First-principles data

With MACE-MPA-0+D3(BJ) (machine-learned potential), we obtain for AgCuRb2Se4Zn2 (space group C2/m, No. 12) (uniaxially strained by -2.4% along [100], zero transverse strain) an energy relative to the unstrained structure of 2.246 meV per atom and an axial stress under uniaxial loading (tensile positive) of -1.173 GPa.
Calculations on InIrMgZr (space group F-43m, No. 216) (uniaxially strained by +3% along [110], zero transverse strain) with PET-OMat-S (machine-learned potential) yield an energy relative to the unstrained structure of 10.91 meV per atom and an axial stress under uniaxial loading (tensile positive) of 6.093 GPa.
Calculations on α-antimony(III) telluride (uniaxial [1-100] strain of -1.6%) with DFT (LDA) yield an energy relative to the unstrained structure of 1.414 meV per atom and an axial stress under uniaxial loading (tensile positive) of -0.907 GPa.
With DFT-r2SCAN, we obtain for Mg3Se5Zn2 (space group I-4m2, No. 119) (uniaxial [110] strain of +1%) an energy relative to the unstrained structure of 0.278 meV per atom and an axial stress under uniaxial loading (tensile positive) of 0.364 GPa.
With r2SCAN+rVV10+SOC, we obtain for InGa4P2As3 (space group R3m) (+2.4% biaxial strain in the (0001) plane, other dimensions held) an energy relative to the unstrained structure of 14.43 meV per atom and a mean in-plane stress (negative in compression) of 4.034 GPa.
With MEAM (force field), we obtain for CsCl-type CoTi (+2.25% shear deformation between [001] and [110]) an energy relative to the unstrained structure of 2.466 meV per atom and a shear stress τ of 2.817 GPa.
Calculations on K2NiF4-type barium orthostannate ((001) in-plane biaxial strain of -1.6%) with TM yield an energy relative to the unstrained structure of 6.218 meV per atom and a mean in-plane stress (negative in compression) of -3.556 GPa.
Calculations on Hf5S6Ti (space group P-62m, No. 189) ((0001) in-plane biaxial strain of +1%) with PET-OMAD-S (machine-learned potential) yield an energy relative to the unstrained structure of 2.853 meV per atom and a mean in-plane stress (negative in compression) of 2.668 GPa.
Calculations on S5SeZr3 (space group R3, No. 146) ((0001) in-plane biaxial strain of -0.5%) with r2SCAN+D3(BJ) yield an energy relative to the unstrained structure of 0.585 meV per atom and a mean in-plane stress (negative in compression) of -0.815 GPa.
Calculations on Al3CuNbTa (space group R3m, No. 160) (uniaxial [1-100] strain of -1%) with PET-MAD-S 1.6 (machine-learned potential) yield an energy relative to the unstrained structure of 1.227 meV per atom and an axial stress under uniaxial loading (tensile positive) of -2.727 GPa.
Calculations on Ba3Hf2O7 (space group I4/mmm, No. 139) ((100) in-plane biaxial strain of +0.75%) with PET-OMat-S (machine-learned potential) yield an energy relative to the unstrained structure of 1.455 meV per atom and a mean in-plane stress (negative in compression) of 1.877 GPa.
Calculations on wolframite-type ScTaO4 (space group P2/c) (-3% uniaxial strain along [010]) with vdW-DF-cx yield an energy relative to the unstrained structure of 4.955 meV per atom and an axial stress under uniaxial loading (tensile positive) of -4.598 GPa.
With SevenNet-0 (machine-learned potential), we obtain for Hg5Se4Te (space group R3m, No. 160) (uniaxial [0001] strain of +1.2%) an energy relative to the unstrained structure of 0.508 meV per atom and an axial stress under uniaxial loading (tensile positive) of 0.424 GPa.
With r2SCAN+D3(BJ), we obtain for O2S2Sb4SeTe (space group Cm, No. 8) (uniaxial [010] strain of -1%) an energy relative to the unstrained structure of 0.728 meV per atom and an axial stress under uniaxial loading (tensile positive) of -0.967 GPa.
Calculations on Al4As3N (space group Amm2, No. 38) (+1.5% biaxial (001) strain at constant perpendicular cell length) with mBEEF yield an energy relative to the unstrained structure of 4.953 meV per atom and a mean in-plane stress (negative in compression) of 2.765 GPa.
With DFT-PBEsol, we obtain for KRbSnZn (space group P2_1/m, No. 11) ((001) in-plane biaxial strain of +1.2%) an energy relative to the unstrained structure of 0.450 meV per atom and a mean in-plane stress (negative in compression) of 0.165 GPa.
Calculations on AlGa3N3Sb (space group Cm, No. 8) ((001) in-plane biaxial strain of +2.4%) with r2SCAN+D4 yield an energy relative to the unstrained structure of 8.581 meV per atom and a mean in-plane stress (negative in compression) of 3.912 GPa.
Calculations on AgAlCd2Te4 (space group I-42m, No. 121) ((001) in-plane biaxial strain of +1.5%) with TM yield an energy relative to the unstrained structure of 1.397 meV per atom and a mean in-plane stress (negative in compression) of 0.491 GPa.
Calculations on BaO10Si2Sr5 (space group Fmm2, No. 42) ((001) in-plane biaxial strain of -1.2%) with PET-OMAD-S (machine-learned potential) yield an energy relative to the unstrained structure of 2.084 meV per atom and a mean in-plane stress (negative in compression) of -1.939 GPa.
Calculations on K2MgNa2P4Zn3 (space group Fmm2, No. 42) (uniaxial [100] strain of +3%) with PBEsol+U yield an energy relative to the unstrained structure of 4.100 meV per atom and an axial stress under uniaxial loading (tensile positive) of 2.110 GPa.
Calculations on Pb2S3Tl2 (space group C2/m, No. 12) ((001) in-plane biaxial strain of +1%) with r2SCAN+rVV10+SOC yield an energy relative to the unstrained structure of 1.111 meV per atom and a mean in-plane stress (negative in compression) of 0.667 GPa.
Calculations on F6PbTi (space group Fm-3m, No. 225) (uniaxial [001] strain of -3%) with MACE-MPA-0+D3(BJ) (machine-learned potential) yield an energy relative to the unstrained structure of 8.510 meV per atom and an axial stress under uniaxial loading (tensile positive) of -4.696 GPa.
With DFT (LDA), we obtain for KHS (space group P21/m) (+1.2% biaxial strain in the (001) plane) (remark: doubtful: it relaxed to a cell whose proportions differ from the given one's by over 8%) an energy relative to the unstrained structure of 0.940 meV per atom and a mean in-plane stress (negative in compression) of 0.594 GPa.
Calculations on AgBr6Ca2Li (space group R3, No. 146) (uniaxially strained by +4.5% along [1-100], zero transverse strain) with DFT-r2SCAN yield an energy relative to the unstrained structure of 6.706 meV per atom and an axial stress under uniaxial loading (tensile positive) of 1.587 GPa.